Simulation summary

| Compound | Symmetry | Case | lab value | Theory | Bulk modulus [GPa] |
|---|---|---|---|---|---|
| Ti6BSn2 | P-62m | - | - | PET-OMat-S (machine-learned potential) | 115 |
| distrontium silicide | Fm-3m | with the lattice vectors of Ca2Si | - | r2SCAN | 60 |
| Cs5Cl3Br2 | Cmmm | - | - | MACE-MPA-0 (machine-learned potential) | 14 |
| MgZnSn2O6 | Pmc21 | - | - | rigid-ion Morse (force field) | 148 |
| CdHgS2 | P-4m2 | - | - | PET-OMat-S (machine-learned potential) | 51 |
| α-tantalum | - | - | bulk modulus 196 GPa (bcc, single crystal, 300 K, adiabatic) | SCAN | 212 |
| Pd2GeSi | Pmc21 | - | - | MACE-MPA-0 (machine-learned potential) | 123 |
| TiMoCr2 | Fm-3m | - | - | PBE | 209 |